According to r2SCAN+rVV10//rev-vdW-DF2, adsorbed cyclo[CH(SiI)CHCHCHCH] on the Si-terminated Mo3Si(110) surface (remark: the same calculation in rev-vdW-DF2 missed its lab check) has a formation energy (against HI(g), SiH4(g), CH4(g) and H2(g)) of 4.21 eV. According to ωB97M-V without VV10//ωB97X-D3(BJ), gaseous Te(NMe2) (name: (dimethylamido)tellurium) (remark: not checked against measurements) has a mean static electronic polarizability of 12.3 Å³. According to GGA-PBEsol, interstitial C at the Σ3 (111)[1-10] symmetric tilt grain boundary in bcc W (one C atom per 0.17 nm² of boundary, pulled along its normal at 0 K with the lateral lattice held, 30-site bicrystal 4.5 Å across at its narrowest with boundaries 14 Å apart, strain counted from the clean bicrystal's length, tension positive) (remark: a rearranged structure's, as it has already given way in part) has a normal stress (at 18% strain) of 41.0 GPa, a normal stress (at 21% strain) of 44.5 GPa, a normal stress (at 24% strain) of 47.3 GPa and a normal stress (at 27% strain) of 49.2 GPa. According to optB88-vdW//rev-vdW-DF2, the loss of one H atom from adsorbed SiHF3 to the Ru(0001) surface, leaving SiF3* and H* (remark: not checked against measurements) has a reaction energy (each species adsorbed separately) of -1.30 eV.